Computed values

MoCl dissociation step (MoCl(a) → Mo(a) + Cl(a)) on Mo(110) with an existing iodine adlayer of 6.2 atoms/nm², lateral cell area: 1.12 nm² by harmonic transition-state theory on RPBE//rev-vdW-DF2 (remark: the barrier may be too high, as the path starts above the reactants' lowest state) -> lg(k_fwd/s⁻¹) at 200 °C 3.2, lg(k_fwd/s⁻¹) at 300 °C 4.8, lg(k_fwd/s⁻¹) at 400 °C 5.8, log10 of the backward rate constant in site⁻¹ s⁻¹ at 300 °C and unit coverages 4.6
H-transfer step from adsorbed CH2NH to the Ru(10-11) surface, CH2NH* → CH2N* + H* by harmonic transition-state theory on RPBE//rev-vdW-DF2 -> lg(k_fwd/s⁻¹) at 200 °C 2.7, lg(k_fwd/s⁻¹) at 300 °C 4.6, lg(k_fwd/s⁻¹) at 400 °C 6.0, log10 of the backward rate constant in site⁻¹ s⁻¹ at 300 °C and unit coverages 0.9, log10 of the reactive sticking probability at 300 °C -0.7
splitting of chemisorbed Ir(CH2CCH2) into a iridium adatom and adsorbed CH2CCH2 on Ir(111) by harmonic transition-state theory on r2SCAN+rVV10//rev-vdW-DF2 (remark: the same calculation in rev-vdW-DF2 missed its lab check on barriers) -> lg(k_fwd/s⁻¹) at 200 °C 6.2, lg(k_fwd/s⁻¹) at 300 °C 7.4, lg(k_fwd/s⁻¹) at 400 °C 8.2, log10 of the backward rate constant in site⁻¹ s⁻¹ at 300 °C and unit coverages 8.5
the reaction cyclo[CH(SiI3)CHCHCHCH]* → cyclo[CH(SiI2)CHCHCHCH]* + I* on Si-terminated tetragonal MoSi2(112) by harmonic transition-state theory on rev-vdW-DF2 (remark: this method missed its lab check on barriers; the barrier may be too low, as DFT didn't follow the whole path) -> lg(k_fwd/s⁻¹) at 200 °C 8.8, lg(k_fwd/s⁻¹) at 300 °C 9.5, lg(k_fwd/s⁻¹) at 400 °C 10.0, log10 of the reactive sticking probability at 300 °C 0.0